DFT results

KHf2N3 (I4/mmm) by r2SCAN → density 7.93 g/cm³, energy above competing phases 10 meV/atom, cohesive energy 6.26 eV/atom
Sr19In2Sn19O40 (C2) by HSE06+D3 → calculated band gap with spin-orbit coupling 1.01 eV, energy above competing phases 229 meV/atom
Sc5RuS4 (I4/m) by r2SCAN → bulk modulus 81 GPa
Pr2Ti2O7 (Fd-3m) by r2SCAN → density 5.81 g/cm³, energy above competing phases 58 meV/atom
ScNbO4 (C2/m) by r2SCAN → mean surface energy of the equilibrium shape 0.78 J/m², share of the equilibrium shape on its main form of face 41 %, flatness of the equilibrium shape 1.02, elongation of the equilibrium shape 1.25, sphericity of the equilibrium shape 0.83, formation energy of a 5 nm particle -3.254 eV per atom
NaAg2SbO4 (P4122) by HSE06 → calculated least direct gap 2.18 eV
Li2CoO3 (C2/m) by r2SCAN+U → shear modulus 91 GPa, Young's modulus 221 GPa
LiAsTeO6 (R3) by r2SCAN → density 4.84 g/cm³, energy above competing phases 15 meV/atom, cohesive energy 4.00 eV/atom
CoAlO3 (R3c), without spin polarization by r2SCAN → volume 8.5 Å³ per atom
Ga2HfTeSe3 (P3m1) by r2SCAN+rVV10 → density 6.06 g/cm³, energy above competing phases 32 meV/atom, cohesive energy 4.28 eV/atom
In2GaAl14Sb17 (Cm) by HSE06 with spin-orbit coupling → narrowing of HSE06's band gap by spin-orbit coupling 0.11 eV
La2Ti3O9 (C2/m) by r2SCAN → density 5.37 g/cm³, energy above competing phases 31 meV/atom, cohesive energy 6.94 eV/atom
CuZn14Ga3Al6TaV7N32 (P1), Li_Zn defect by the study of a defect (r2SCAN, against HSE06's band edges, with one trapped carrier's self-interaction removed) → defect's formation energy in mid-gap, under the growth that favours it 0.56 eV
KNaLiTlF6 (P21) by derived from HSE06, and from the study of self-trapping (r2SCAN, with the carrier's self-interaction removed), with any spin-orbit correction → calculated band gap, with any spin-orbit shift, less the depth of the self-trapped electron's level 2.36 eV
Te2SO7 (Pmn21) by r2SCAN+rVV10 → net magnetic moment 0.00 μB per atom
CuGa3O5(0001) surface (P-6m2) by r2SCAN+U+rVV10 → surface energy 1.45 J/m²
HgAu2SiTe4 (I-42m) by r2SCAN+rVV10 → net magnetic moment 0.00 μB per atom
La7ThTa7SiO32 (P1) by r2SCANh → calculated band gap 4.83 eV
Sc7HfV7O29(CO3) (Cm) by HSE06 → density 4.11 g/cm³
Co5Ni3Pt7 (I4mm) by r2SCAN → volume 13.1 Å³ per atom
LaTa7O19 (P-6c2) by r2SCAN → density 8.40 g/cm³, energy above competing phases -14 meV/atom, cohesive energy 7.42 eV/atom
ZnGa2SiAs4 (I-42m) by r2SCAN, with faces that a learned potential relaxed and DFT didn't → formation energy of a 5 nm particle, from slabs that a learned potential relaxed and DFT didn't -0.201 eV per atom
Th6Pd16In7(331) surface (Fm-3m) by r2SCAN → surface energy 1.22 J/m²
NiIrSi2 (Pmn21) by r2SCAN+rVV10 → net magnetic moment 0.00 μB per atom
SrCd2As6O18 (R-3m) by r2SCAN+rVV10 → volume 11.4 Å³ per atom
BiFeCl4 (P4/nnc) by r2SCANh → net magnetic moment 0.00 μB per atom
K7AsS2 (I4/mmm) by HSE06+D3 → calculated band gap 1.27 eV
PrMgPt (P-62m) by r2SCAN → bulk modulus 81 GPa
CuThNS (R-3m) by HSE06 → calculated band gap 2.38 eV
V12Re3Ru (Pm-3m) by r2SCAN → net magnetic moment 0.00 μB per atom
ordered GaSb0.2As0.8 (I-4) by r2SCAN → shear modulus 45 GPa, Young's modulus 109 GPa
pseudobrookite MgTi2O5 by r2SCAN → density 3.66 g/cm³, energy above competing phases -2 meV/atom, cohesive energy 6.44 eV/atom [measured: density 3.66 g/cm³]